DFT results

With RPBE//rev-vdW-DF2, we obtain for the reaction CHCCHC* → 2 CHC* on Ru(0001) an activation barrier from the adsorbed reactant of 1.30 eV.
With RPBE//rev-vdW-DF2, we obtain for Mo(CH3)Cl2(ads) → MoCl2(ads) + CH3(ads) on Mo(110) an activation barrier from the adsorbed reactant of 0.03 eV.
Calculations on the reaction NH3* → NH2* + H* on Ir(111) precovered with 1.9 (EtCp) per nm² (1.61 nm² cell) with rev-vdW-DF2 (remark: this method missed its lab check on clean surfaces' barriers) yield an activation barrier from the adsorbed reactant of 1.21 eV and a reverse activation barrier from the separately adsorbed products of 0.83 eV.
Calculations on the reaction RhF5* → RhF4* + F* on Rh(111) with rev-vdW-DF2 (remark: this method missed its lab check) yield an activation barrier from the adsorbed reactant of 0.43 eV.